First-principles data

DFT (PBEsol) run on KHTe (P2_1/m, no. 11) (remark: doubtful) finished: electron effective mass = 0.64 electron masses